DFT results

compound  space group  method  result
La3RhIrPtSn3  P-6  r²SCAN  Vzz(Sn) -11.2 ×10²¹ V/m²; η of the EFG at Sn 0.81
tetragonal C16H6O10V2  I4122  r2SCAN+rVV10  formation energy from the elements -0.76 eV/atom